DFT results

When GeSi2 (P-3m1) (-1.2% uniaxial strain along [1-100]) is calculated with rSCAN (remark: doubtful: the k-points may have missed a band edge, or a crossing of bands), the electron band mass is 0.27 m₀. We ran r²SCAN on AgAlTe2 (P4/mmm) (at 1 GPa) and found that its electronic DOS in a window of about ±0.2 eV centered on the Fermi energy is 0.398 states/eV per atom and its mean Fermi speed is 8.232 10⁵ m/s. We ran GGA-PBE on In2PbP2 (Cmcm) (-0.8% uniaxial strain along [100]) and found that its total energy per atom referenced to zero strain is 0.621 meV per atom and its uniaxial stress (tension positive) is -0.880 GPa. We ran GGA-PBE on AlTaO4 (C2/m) (+4.5% uniaxial strain along [010], other dimensions held) and found that its total energy per atom referenced to zero strain is 22.82 meV per atom and its uniaxial stress (tension positive) is 13.08 GPa. We ran PET-OMAD-S (machine-learned potential) on NaNbS2 (P63/mmc) (-1.5% biaxial strain in the (10-10) plane) and found that its total energy per atom referenced to zero strain is 3.866 meV per atom and its avg. in-plane stress (+ = tension) is -2.405 GPa. When Mn2STe (P21/m) (-2.4% uniaxial strain along [001], other dimensions held) is calculated with GGA-PBE, the mean distance to the closest neighbouring atom is 2.611 Å, the distance from manganese to the closest atom in its first coordination shell is 2.543 Å and the maximum first-shell bond length around manganese is 2.865 Å. When a 2D form of WSe2 is calculated with GGA-PBE, the E_vac − E_CBM is 3.54 eV. When Hf3ZrN2 (Amm2) is calculated with r²SCAN, the electronic DOS in a window of about ±0.2 eV centered on the Fermi energy is 0.402 states/eV per atom. We ran GGA-PBE on LaBiTi2O6 (P4/mmm) (at 4 GPa) and found that its electronic DOS in a window of about ±0.2 eV centered on the Fermi energy is 0.578 states/eV per atom. We ran GW (G0W0@PBE) on vacancy-ordered double perovskite Cs2TeCl6 and found that its computed minimum direct energy gap is 4.464 eV. We ran GGA-PBE on HfSnO4 (Cmmm) (+3% uniaxial strain along [100], other dimensions held) and found that its mean distance to the closest neighbouring atom is 2.101 Å, its distance from tin to the closest atom in its first coordination shell is 2.096 Å and its maximum first-shell bond length around tin is 2.171 Å. We ran LAK on YSc2AlN4 (I4/mmm) and found that its electron band mass is 0.31 m₀.